Task: estimate the HSE06 result for Ga_Hf near the a-HfO₂/a-InGaZn₄O₇ interface (1.2 Å from interface 2 in a-HfO₂, coordinated by 6 O) (remark: one site in one model; a metastable level; not converged with the cell's size; this method missed its lab check; includes rebonding).
Answer: vertical level above valence band of amorphous InGaZn4O7 (charge 0 to -1) 2.61 eV, relaxation energy after the vertical transition (charge 0 to -1) 1.60 eV and mass-weighted displacement ΔQ between the charge states (0/-1) 10.5 amu^½ Å